Simulation summary

crystal, symmetry, functional, heat of formation [eV/atom]
CsCl-type LuPd, Pm-3m, r2SCAN, -0.94